An O atom (neighbours Ga at 1.87 Å (which has 4 O), In at 2.17 Å (5 O), In at 2.20 Å (5 O), Zn at 2.36 Å (4 O)) in a-InGaZnO4 (cooling rate 3 K/ps) (quenched, defect-free, sample ID 3, 1 eV broadening applied, energy calibrant: measured ZnO peak) was studied in LAK with a full core hole on r2SCAN geometries (remark: such values missed their lab check; a learned potential made the glass), where its O K-edge onset energy (σ = 0.25 Mb) equals 531.96 eV, its center of mass of the O K-edge XAS spectrum between 528 and 548 eV equals 538.34 eV, its energy position of peak 1 of 3 in the O K-edge X-ray absorption near-edge structure equals 533.9 eV, its O K-edge absorption peak energy (2nd of 3 peaks) equals 538.6 eV and its oxygen K-edge NEXAFS peak position (3rd peak out of 3) equals 544.8 eV.